DFT (r2SCAN) gives tetragonal SnGeO₄ (P-42₁m, No. 113) an a-axis length of 4.584 Å, a unit cell dimension c of 6.084 Å, a calculated density of 6.633 g/cm^3 and a mean NN distance of 1.919 Å. SevenNet-l3i5+D3(BJ) (machine-learned potential) gives triclinic CaGe₂O₅ a heat of formation of -2.17 eV atom⁻¹. optB86b-vdW gives rhombohedral In₄GaP₂Sb₃ (R3m, No. 160) a calculated band gap Eg of 0.00 eV. DFT (LDA) predicts that cubic Mg₃ZrAu₄ (Im-3m, No. 229) has a N(E) within ~0.2 eV of EF of 0.633 states/eV per atom. MACE-MPA-0 (machine-learned potential) predicts that orthorhombic MoRh₂ (Immm, No. 71) has a modulus of rigidity (Hill average) of 126.2 GPa, an E_VRH of 325.6 GPa, a Poisson's ratio (Voigt–Reuss–Hill average) of 0.290, a speed of sound (longitudinal, polycrystalline) of 6.113 km s⁻¹, a S-wave velocity of the polycrystalline material of 3.324 km s⁻¹ and a ΘD (elastic) of 451.4 K. hybrid DFT (HSE06) gives ScSbO4 (C2/m) a V/N of 13.6 Å3/atom. MACE-MPA-0+D3(BJ) (machine-learned potential) predicts that Ba3NiO4 (R-3c) (-2.4% uniaxial strain along [11-20]) has a V/N of 18.6 Å3/atom. hybrid DFT (HSE06) gives Ru3Si (Fm-3m) (on the lattice of Fe3Si) (remark: doubtful) a calculated band gap Eg of 0.24 eV. DFT (r2SCAN) gives ScGaAl2N4 (P4mm) (at 2 GPa) an a-axis length of 2.999 Å, a unit cell dimension c of 8.343 Å, a calculated density of 4.971 g/cm^3, a mean NN distance of 2.002 Å, a minimum first-shell coordination distance d_min of Al of 1.936 Å and a longest Al bond length in the first coordination shell of 2.121 Å. DFT (r2SCAN) gives tetragonal Ti₂Mo (P4/mmm, No. 123) a V/N of 16.3 Å3/atom. G0W0+BSE gives Rb2HCl (P4/mmm) a binding energy of the first direct exciton of 1.193 eV, an E_opt (first bright exciton) of 4.855 eV and a n_BSE(589 nm) of 1.662. DFT-PBEsol gives tetragonal ZnNi₂In (P4/mmm, No. 123) a N(E) within ~0.2 eV of EF of 0.565 states/eV per atom, an average band velocity magnitude at EF of 4.704 10⁵ m/s, a modulus of rigidity (Hill average) of 48.84 GPa, an E_VRH of 132.3 GPa, a Poisson's ratio (Voigt–Reuss–Hill average) of 0.355 and a speed of sound (longitudinal, polycrystalline) of 4.823 km s⁻¹. DFT (r2SCAN) gives TaWTi (Amm2) a N(E) within ~0.2 eV of EF of 1.068 states/eV per atom, an unscreened plasma energy averaged over polarisation directions of 5.390 eV and a direction-averaged ρλ of 7.620 10⁻¹⁶ Ω m². DFT (r2SCAN) gives YSc2AlO6 (R3) a harmonic mean of the directional hole effective masses of 1.594 m_0, a frequency of the highest optical mode at Γ in the computed cell of 666.4 cm⁻¹ and a mixing energy relative to YSc₃O₆ and YAl₃O₆ in the R-3 structure of 14.35 meV/atom. DFT-PBEsol gives cubic Cs₂SrMnBr₆ (Fm-3m, No. 225) a V/N of 34.8 Å3/atom. DFT (LDA) gives AuAlS2 (R-3m) an average electron effective mass of 0.29 m_0.